crystal & space group & system & functional & result \\
\hline
Hf$_{3}$Ge$_{2}$ & P4/mbm, no. 127 & +2.25% [001]/[110] shear strain & PET-OMAD-S (machine-learned potential) & strain-induced change in total energy 2.634 meV/atom; tangential stress 2.053 GPa \\
LiLa$_{2}$AuO$_{2}$Te$_{2}$ & P$\bar{4}$m2, no. 115 & - & RS-DDH & computed minimum direct band gap 2.203 eV \\